{"compound": "Li4ZnGeO4", "space_group": "C2/m", "method": "MACE-MPA-0 (machine-learned potential)", "E_form [eV/atom]": -1.55}
{"compound": "ZrRuSi2", "space_group": "No. 26", "method": "PW91", "E_form [eV/atom]": -0.53}
{"compound": "Sc3AlIn2N6", "space_group": "P31m", "method": "GGA-PBEsol", "mass density [g cm⁻³]": 4.774, "average nearest-neighbor distance [Å]": 2.018, "unit-cell edge length a [Å]": 6.019, "unit-cell parameter c [Å]": 5.271, "⟨d⟩ from the Sc site to its 4 NNs [Å]": 2.086}
{"compound": "KSrNbTaO6", "space_group": "No. 216", "method": "r²SCAN", "density of states within about 0.2 eV of the Fermi energy [states/eV per atom]": 0.174}